Computed values

diamond cubic silicon, indium–indium complex (In(Si)–In(Si)), charge -1, spin 1/2, about D3d symmetry, nucleus: Si with 4 Si at 2.33 to 2.36 Å, 3.92 Å from the atom with the most spin, mean of 12 alike by PBEsol on HSE06 geometries (remark: the isotropic part lacks core polarization) => Si-29 contact hyperfine constant 0.29 MHz, anisotropic ²⁹Si hyperfine constant b (A∥ = a + 2b) 0.16 MHz